Calculated properties

crystal  space group  case  theory  result
orthorhombic YAlB4  Cmmm  -  r2SCAN meta-GGA  formation energy from the elements -0.5 eV/atom
Mg4HfN4  P-43m  -  r2SCAN meta-GGA  vertical energy gap from the conduction band edge to the next band up 0.40 eV; minimum energy spacing between the highest and second-highest valence bands near the band edge 0.00 eV; effective hole mass mh* along the direction of smallest mass 1.83 m₀; hole effective mass in the heaviest direction 1.83 m₀; absolute VBM offset between spin channels 0.00 eV; separation ΔE between the top valence band and the next lower band at the hole band edge 0.00 eV
cubic Cs2LiTaO4  Pm-3n  -  PBE0  mean atomic volume 27 Å^3/atom
orthorhombic ScVCoB6  Pbam  -  r2SCAN, harmonic  r2SCAN frequency of the lowest optical mode at Γ (negative values denote imaginary frequencies) 168 cm^-1; frequency of the top phonon branch at Γ at the r2SCAN level, ignoring LO-TO splitting 1028 cm^-1; lowest phonon frequency at cell-doubling wave vectors from r2SCAN (negative values denote imaginary modes) 93 cm^-1; r2SCAN most negative phonon frequency (0 if no imaginary modes) 0 cm^-1; phonon cutoff frequency from r2SCAN 1028 cm^-1; avg. phonon freq. (DFT, r2SCAN) 520 cm^-1
trigonal Sr2H2O  P-3m1  -  HSE06 hybrid DFT  formation energy from the elements -1.4 eV/atom
trigonal Al3CrZr24N32  P-3m1  -  r2SCAN meta-GGA  hyperbolic bandwidth 0.04 eV; C* (CIE L*C*h) 16; color coordinate L* 63; CIE a* 1; b* 16; minimum plasma frequency over polarization directions 1.10 eV
rhombohedral Ba2La2MgTi3O12  R-3  -  r2SCAN meta-GGA  mean atomic volume 12 Å^3/atom
K2CuZnSb2  P-6m2  (0001) surface  r2SCAN+rVV10  γ_surf 0.5 J/m²